DFT results

## CsGeBrCl2 (space group P4/mmm)
PET-OMat-S (machine-learned potential) results
ΔEf: -1.41 eV/atom

## TaAs (space group I41md)
DFT-LDA results
ΔEf: -0.62 eV/atom